First-principles data

According to GGA-PBEsol, an oxygen-for-selenium substitution complexed with a phosphorus-for-selenium substitution in 2H-tungsten diselenide (2H, measured lattice constants, charge state 0, point group C1) has a mean O–W distance (defect O to 3 W neighbours) of 2.061 Å and a mean P–W distance (defect P to 3 W neighbours) of 2.421 Å.